| Crystal | Symmetry | System | Functional | Remark | Smallest eigenvalue of the on-site force-constant matrix of Li [eV/Å²] | on-site force constant of Li along the intermediate principal axis [eV/Å²] | Maximum principal value of the onsite force-constant tensor Φii of the lithium atom [eV/Å²] |
|---|---|---|---|---|---|---|---|
| 4H-SiC | P63mc | Li on C's site, 4H polytype, quasi-cubic (k) C site, charge +1, Li relaxed off the site, like an interstitial beside a vacancy | DFT-HSE06 | from a small supercell, whose images affect the defect strongly | 8.2 | 14.1 | 14.9 |